DFT results

We ran r2SCAN on Na_{In} in InAlP2 in P-4m2 and found that its QTAIM charge of the Na atom with the defect in the +1 charge state is 0.83 e, its QTAIM charge of the Na atom with the defect in the -1 charge state is 0.79 e and its QTAIM charge of the Na atom with the defect in the -2 charge state is 0.79 e.